formula  system  functional  remark  result
F on O's site in amorphous InGaZnO4  at an O site originally bonded to In at 2.06 Å, Zn at 2.16 Å, In at 2.21 Å, In at 2.24 Å, Fermi level at the conduction band minimum, against ½F2 and ½O2  HISS  a learned potential made the glass; not checked against measurements; one site in one model  formation energy of the defect in the +1 charge state -0.60 eV
Mo(110) with adsorbed cyclo-CH(O)CHCHCHCHCH  -  rev-vdW-DF2  this method missed its lab check  formation energy w.r.t. H2O(g) + CH4(g) + H2(g) 3.89 eV
C vacancy near the interface of SiO2 on 4H-SiC(11-20)  3.8 Å into the 4H-SiC from interface 2, at a site bonded to 4 Si, Fermi level at the VBM of 4H-SiC, against graphite  HISS  one site in one model; includes a wider rearrangement of the stack; not checked against measurements  formation energy, charge state 0 4.40 eV; formation energy, charge state -1 7.86 eV
missing O atom near the interface of an Al2O3 film on Al0.25Ga0.75N(0001)  interface 2, Al0.25Ga0.75N (000-1) (N face)/amorphous Al2O3, d = 1.1 Å into the Al2O3, site bonded to 3 Al atoms, Fermi level at the VBM of Al0.25Ga0.75N, against O2 molecules  r2SCAN meta-GGA  one site in one model; the defect moves or rebonds away from this site; not checked against measurements  formation energy, charge state +1 5.11 eV; formation energy, charge state 0 6.07 eV; formation energy, charge state -1 9.38 eV
SiH2SiH2 adsorbed on Si-terminated TiSi(210) (axes b < c < a)  -  RPBE//rev-vdW-DF2  the same calculation in rev-vdW-DF2 missed its lab check  energy of formation from SiH4(g) and H2(g) -0.76 eV
F on O's site in amorphous In-Zn oxide (In:Zn = 5:1)  at an O site originally bonded to Zn at 2.04 Å, In at 2.27 Å, In at 2.32 Å, In at 2.43 Å, In at 2.53 Å, Fermi level at the conduction band minimum, against ½F2 and ½O2  HISS  a learned potential made the glass; not checked against measurements; one site in one model  formation energy of the defect in the +1 charge state -1.49 eV; formation energy of the defect in the -1 charge state 0.41 eV
SiH3SiHSiH3 on Ni/Si-terminated NiSi(111) with preadsorbed Cp (1.9 nm⁻²)  slab area 1.54 × 10⁻¹⁴ cm² per cell  r2SCAN+rVV10//rev-vdW-DF2  the same calculation in rev-vdW-DF2 missed its lab check on clean surfaces  energy of formation from SiH4(g) and H2(g) -1.26 eV
atomic Si adsorbed on Mo/Si-terminated tetragonal MoSi2(110)  -  r2SCAN+rVV10//rev-vdW-DF2  the same calculation in rev-vdW-DF2 missed its lab check  energy of formation from SiH4(g) and H2(g) -0.49 eV
oxygen interstitial (O_i) in amorphous Ga-Zn oxide with Ga:Zn = 1:5  at a site where it rests at charge 0 as a peroxide ion, with O bonded to Zn at 2.01 Å, Zn at 2.05 Å, Zn at 2.08 Å, and O bonded to Zn at 2.00 Å, Zn at 2.14 Å, Fermi level at the conduction band minimum, against ½O2  r2SCAN meta-GGA  a learned potential made the glass; not checked against measurements, and a related check on crystals missed; a single hole may be bound too weakly; one site in one model; a lower form of another sort isn't counted  formation energy of the defect in the -1 charge state -0.04 eV
CCH2CH2CO on the (0001) surface of ruthenium  -  r2SCAN+rVV10//rev-vdW-DF2  the same calculation in rev-vdW-DF2 missed its lab check  formation energy w.r.t. CH4(g) + H2O(g) + H2(g) 3.20 eV
CH3C(CH3)NCCHN adsorbed on Al/Co-terminated CoAl(110)  -  optB88-vdW//rev-vdW-DF2  the same calculation in rev-vdW-DF2 missed its lab check  formation energy w.r.t. CH4(g) + NH3(g) + H2(g) 4.48 eV
interstitial hydrogen near the interface between amorphous SiO2 and amorphous InGaZnO4 in model 2  distance to interface 2 = 0.4 Å, in a-SiO2, CN(O) = 1 at q = +1, CN(Zn) = 1 at q = -1, EF - E_VBM(a-InGaZnO4) = 0, μ referenced to H2 molecules  HISS  one site in one model; its depth differs with its charge; not checked against measurements  formation energy, charge state +1 -3.87 eV; formation energy, charge state -1 3.97 eV